Calculated properties

GFN1-xTB (tight binding) gives intermetallic ZrRu₇ (Fm3̄m, #225) (remark: without LO-TO splitting) a top zone-centre optical mode of 278 cm-1. DFT (LDA) predicts that CrSe (I-4m2) has a net magnetic moment μ of 0.00 Bohr magnetons per atom. r²SCAN+D3(BJ) gives C₂H₇N₃O₂ (P1̄, #2) an electron effective mass m* of 3.22 m_e. SG4 predicts that In₄NP₂As (Pm, #6) ((100) biaxial strain, ε = -1%) has an average volume per atom of 22.7 A^3/atom. DFT-PBEsol predicts that vanadium cobalt silicide (VCoSi) (P6̄2m, #189) has a density of 6.529 g/cc, a ⟨dNN⟩ of 2.334 Å, an a-axis length of 5.900 Å, a cell parameter along the c axis of 3.491 Å and an average V-site bond length (15 nearest neighbors) of 2.734 Å. DFT-PBEsol gives manganese iron boride (MnFeB₈) (P2/m, #10) a net magnetic moment μ of 0.05 Bohr magnetons per atom. PET-OMat-S+D3(BJ) (machine-learned potential) gives PbGe₃O₈ (C2/m, #12) an average volume per atom of 10.7 A^3/atom. DFT-PBEsol predicts that iron cobalt boride (FeCo₃B₄) (Pm, #6) (uniaxial ε_[010] = -2.25%, ε⊥ = 0) has a ⟨dNN⟩ of 1.938 Å, a shortest Fe–neighbor distance in the first coordination shell of 2.079 Å and a longest Fe–X distance (X = first-shell neighbor) of 2.095 Å. rSCAN gives NaCl-type gallium monotelluride (uniaxial ε_[001] = +1.5%, ε⊥ = 0) an electronic density of states near the Fermi level (within about 0.2 eV) of 0.403 states/eV per atom, a mean Fermi velocity ⟨vF⟩ of 11.13 10⁵ m/s, an E_strained − E_unstrained of 1.179 meV/atom and a σ (uniaxial, tension positive) of 1.200 GPa. DFT-PBEsol predicts that copper gold sulfide (Cu₃AuS₂) (R32, #155) has a calculated energy band gap of 0.95 eV. DFT-PBEsol predicts that intermetallic Sc₂PtPdGa₂ (P6̄m2, #187) has a formation energy from the elements of -0.98 eV per atom. GW (G0W0 from r²SCAN) gives lead magnesium sulfide (Pb₃MgS₄) (Cmmm, #65) an absorption edge at α = 10 μm⁻¹ of 2.468 eV, a R(589 nm) of 33.60 %, a 589 nm refractive index of 3.748, an extinction coefficient k at 589 nm of 0.191, a 193 nm refractive index of 1.030 and an extinction coefficient k at 193 nm of 2.022. DD-r²SCANH gives C₃H₆N₈O₆ (P1̄, #2) (at 2 GPa) a calculated energy band gap of 4.40 eV. DFT-PBEsol gives intermetallic HfCdMg₂ (P4/mmm, #123) a lowest ω_opt(Γ) (< 0 if imaginary) of 105.6 cm-1. SCAN predicts that Ag₂LaGeSb (P4/nmm, #129) (remark: doubtful: it includes the strain energy of another functional's geometry) has a formation energy from the elements of -0.55 eV per atom. DFT (LDA) gives ordered Mg₀.₆Hg₀.₄Se (I4̄m2, #119) ((001) biaxial strain, ε = +1.5%) an electron effective mass m* of 0.09 m_e. DFT-r2SCAN predicts that Zn2Pb2SbPAs2 (P1) has a density of 6.421 g/cc, a ⟨dNN⟩ of 2.516 Å, an a-axis length of 5.997 Å, a length of lattice vector b of 6.016 Å, a cell parameter along the c axis of 12.15 Å and an average Zn-site bond length (4 nearest neighbors) of 2.493 Å. DFT-r2SCAN predicts that yttrium hafnium zirconium oxide (Y₄Hf₃Zr₃O₁₈) (Cm, #8) (at 7.5 GPa) has an a-axis length of 16.53 Å, a length of lattice vector b of 5.764 Å, a cell parameter along the c axis of 9.859 Å, a density of 6.377 g/cc, a ⟨dNN⟩ of 2.065 Å and a shortest O–neighbor distance in the first coordination shell of 1.974 Å. DFT-HSE06 predicts that Al₂In₂P₃Sb (R3m, #160) ((112̄0) plane strained biaxially by -3%, remaining dimensions unchanged) has a calculated energy band gap of 0.00 eV. DFT-r2SCAN gives Mo2FeB2 (P4/mbm) (+1.6% biaxial strain in the (110) plane) an electronic density of states near the Fermi level (within about 0.2 eV) of 0.478 states/eV per atom, a DOS spin polarization near EF of 10.47 %, a maximum site-projected spin moment of 2.295 μ_B, an E_strained − E_unstrained of 9.692 meV/atom and a mean biaxial stress (tension positive) of 9.031 GPa. DFT-PBEsol gives Zn2InSb2 (P-3m1) (remark: without LO-TO splitting) a top zone-centre optical mode of 152 cm-1. Experiment gives InN (P63mc) a Debye temperature of 660 K (298 K). DFT-r2SCAN predicts that InN (indium mononitride) (P4₂/mnm, #136) has an elastic-constant Debye temperature TD of 354.6 K. TM predicts that CaMgZn2Al2 (P-3m1) (remark: doubtful: it includes the strain energy of another functional's geometry) has a formation energy from the elements of -0.12 eV per atom. DFT-HSE06 predicts that ZnMg₄SeTe₄ (Cm, #8) ((001) biaxial strain, ε = +2.25%) has an electron effective mass m* of 0.18 m_e.